First-principles data

Mg₂ZnO₃ [C2/c] was studied in GGA-PBE, where its energy relative to the Immm order equals -0.341 meV/atom.
Within r²SCAN, GeSi₂ [P3̄m1] (+1% biaxial strain in the (0001) plane) (remark: without LO-TO splitting) is found to have a highest zone-center phonon frequency of 495 cm-1.
ordered YTa₀.₅Nb₀.₅O₄ [C2] (+1.5% uniaxial strain along [001]) was studied in GGA-PBEsol, where its mean electron effective mass equals 3.35 m_e.
Within GGA-PBEsol, NbMo2 [P-3m1] (+4.5% shear strain between [1-100] and [0001]) is found to have a density of states within about 0.2 eV of the Fermi level of 0.548 states/eV per atom, an energy relative to the unstrained cell of 12.14 meV/atom and a shear stress of 5.485 GPa.